Calculations on RhPd4Zn5 (No. 123) with MACE-MPA-0 (machine-learned potential) yield a C44 of 79.56 GPa and a polycrystalline Poisson's ratio ν (Hill average) of 0.365.
Calculations on Sr2FeMoSe6 (No. 225) with r²SCAN (remark: doubtful) yield a cell volume per atom of 25 Å^3/atom.